Within r2SCAN+rVV10, an unsupported (001) nanosheet comprising 4 cationic layers of orthorhombic Pca21-Hf0.5Zr0.5O2 (polar axis c, Hf and Zr in alternate planes, in-plane lattice relaxed, with areas as cut, bare, faces named by its polarization as cut) (remark: not checked against measurements; the film left that phase as it relaxed, and what it became depends on the search) is found to have an excess energy per surface area (mean of both faces, relative to the crystal) of 1.221 J/m², an energy relative to the bulk monoclinic (P21/c) phase of 543.1 meV per cation and a vacuum level at the polarization's positive face minus that at its negative face of 0.00 eV.
One Xe atom in a-SiC:H with 42 at.% H (modeled as Si40C44H60) (at one cell's bottleneck, centred 1.59 Å from the nearest atom of the undisturbed glass, closest contact Xe to H 2.15 Å) was studied in r2SCAN+rVV10 (remark: the glass is a bond-switching model), where its length of the hop over the barrier equals 5.1 Å, its largest net move of an atom of the glass in the hop over the barrier equals 1.0 Å, its barrier of that single hop from its shallower side (at coarser settings) equals 0.90 eV and its barrier of that single hop from its deeper side (at coarser settings) equals 1.74 eV.
MnP-type PtSi(010) with one C adatom per surface cell (134 Å² surface cell) was studied in PBEsol + Boltzmann transport (remark: the same calculation in r2SCAN missed its lab check on pure metals), where its diffuseness 1 - p of electron scattering (share of drift momentum lost, 0 if specular) equals 0.734, its added resistivity times thickness per surface of a thick film (averaged over current directions) equals 21.97 μΩ cm nm, its added resistivity times thickness per surface of a thick film (current along [100]) equals 24.13 μΩ cm nm, its added resistivity times thickness per surface of a thick film (current along [001]) equals 19.91 μΩ cm nm, its diffuse-scattering cross-section per defect equals 59.0 Å² and its rise in resistivity times thickness over the clean surface's, scaled to one defect per nm² equals 17.65 μΩ cm nm.
Zr(OtBu)4 adsorbed on hydroxylated α-Al2O3(0001), with 15.3 bridging OH per nm² (coverage 0.73 per nm², intact) was studied in ωB97M-V//r2SCAN+rVV10 (remark: not checked against measurements), where its adsorption energy (negative if bound) equals -1.21 eV.
F_i in amorphous InGaZnO4 with a low mass density of 5.53 g/cm³ (at a site where it rests at charge -1 as a fluoride ion, with F bonded to Zn at 1.97 Å, In at 2.29 Å, Zn at 2.38 Å, Fermi level at the conduction band minimum, against ½F2) was studied in DFT-HSE06 (remark: a learned potential made the glass; not checked against measurements; one site in one model), where its formation energy (charge -1) equals -3.01 eV.
The reaction HfCl4 → HfCl3* + Cl* at a full inhibitor layer of iodoethane (bound by EtI → C2H4* + I* + ½ H2; 2.5 per nm²) on bare Ru(0001) (1.57 nm² cell, gas at 10 Pa) was studied in transition-state theory on r2SCAN+rVV10 (remark: not checked against measurements; an unconfirmed saddle; the inhibitors move aside, over an unknown barrier; with estimated vibrations), where its Arrhenius activation energy of the reaction from the adsorbed state (250 °C) equals 0.98 eV, its log10 of the prefactor of the reaction from the adsorbed state in s⁻¹ (250 °C) equals 13.1, its log10 of the rate constant of the reaction from the adsorbed state in s⁻¹ (250 °C) equals 3.7, its log10 of the reverse rate constant in s⁻¹ (250 °C) equals 2.1 and its log10 of the forward rate per site in s⁻¹, ignoring the reverse reaction (250 °C) equals -4.8.
The N_C defect in 3C-silicon carbide (charge +1, no free-carrier scattering) was studied in HSE06 (partly with r2SCAN force constants) + T-matrix and Boltzmann transport (remark: the same calculation in r2SCAN missed its lab check on dopants that give free carriers; the defect's scattering is probably a little low; the change in the bonds probably reaches beyond the atoms calculated), where its lattice thermal conductivity at 300 K (1e17 defects/cm³) equals 541 W/(m K), its lattice thermal conductivity at 300 K (1e18 defects/cm³) equals 541 W/(m K), its lattice thermal conductivity at 300 K (1e19 defects/cm³) equals 539 W/(m K), its lattice thermal conductivity at 300 K (1e20 defects/cm³) equals 519 W/(m K) and its lattice thermal conductivity at 300 K (1e21 defects/cm³) equals 418 W/(m K).
Within HISS, an O vacancy with added H near the interface of amorphous SiO2 on amorphous InGaZnO4 (model 2) (2.3 Å into the amorphous InGaZnO4 from interface 1) (remark: one site in one model; the defect moves or rebonds away from this site; an unsure charge correction; a lower structure may be missing; the passivant doesn't stay bonded at the defect; a nearby site is lower; a lower state of another sort isn't counted; includes a wider rearrangement of the stack; not checked against measurements) is found to have a binding energy (positive if bound) relative to a free H atom (Fermi level at the VBM of amorphous InGaZnO4) of 5.76 eV, a binding energy (positive if bound) relative to a free H atom (Fermi level at mid-gap of amorphous InGaZnO4) of 3.99 eV and a binding energy (positive if bound) relative to a free H atom (Fermi level at the CBM of amorphous InGaZnO4) of 2.21 eV.
Within PBEsol ΔSCF on r2SCAN+rVV10 geometries, a C atom (in C3H5O2; bonded to 3 H and C) of reacted EtCOOH (split into C3H5O2 (on Si) and H (on O)) on dehydrated a-SiO2 (strained, exposed Si sites, 1.4 free OH nm⁻²) (coverage 0.69 per nm²) (remark: not checked against measurements; one small patch, and a learned potential made the glass; the surface is metastable, as it has a lower form; other products may be lower) is found to have a core-level C 1s binding-energy shift (relative to C bonded to 3 H and C in gaseous EtCOOH) of 0.20 eV.
Within G0W0 from r2SCAN + r2SCAN relaxation energies, Ru on Li's site in ferroelectric LiNbO3 (R3c) (remark: less sure for a partly filled d or f shell; the host's gap is unsure; not converged with the cell's size; not checked against measurements) is found to have a transition level above valence band (+2/+1) of 3.06 eV.
the splitting of a free SF4Br molecule into neutral SF3Br and F fragments was studied in ωB97M-V//ωB97X-D3(BJ) (remark: not checked against measurements; a species has a lower, rearranged form; the neutral has a lower form), where its bond dissociation energy at 0 K equals 1.44 eV.
layered hexagonal Al0.75Sc0.25N alloyed with Ga (16.7% of the cation sublattice), flat layers imposed (clamped to the wurtzite phase's (0001) plane at -3% biaxial strain, one quasi-random Al28Sc12Ga8N48 cell) was studied in r2SCAN+rVV10, where its volume per cation site equals 20.62 Å³, its c/a ratio equals 1.552 and its mean in-plane stress (positive if tensile) equals -44.8 GPa.